| formula | symmetry | functional | remark | energy of mixing from V3Ge and V3As in the Pm-3n structure [meV/atom] |
|---|---|---|---|---|
| V6GeAs | Pm-3 | DFT-LDA | doubtful: it includes the strain energy of another functional's geometry | -3.162 |
| V12GeAs3 | Fm-3 | rMS-RPBEl | doubtful: it includes the strain energy of another functional's geometry | -2.203 |